DFT results

orthorhombic Ni3Pt13 (space group #38) was studied in r2SCAN, where its ρλ along the worst axis equals 9.28 ×10⁻¹⁶ Ω m² and its current spin polarisation P equals 23 %.
Within r2SCAN, trigonal ZnS (space group #156) is found to have an electron mass m* in the basal (ab) plane of 0.21 m_0 and an electron effective mass along [001] of 0.29 m_0. Experiment gives ZnS (wurtzite, P63mc) an electron mass of 0.28 m_e (in the basal plane) and an electron mass of 0.28 m_e (along c).